Calculated properties

formula	space group	system	functional	remark	result
Fe3Co3S8	R-3m	-1.5% biaxial strain in the (0001) plane	PBE	-	strain perpendicular to the (0001) plane 1.395 %
rosiaite-type calcium metaantimonate	-	-	PBE	without LO-TO splitting	highest-frequency Γ mode without LO–TO splitting 629 cm⁻¹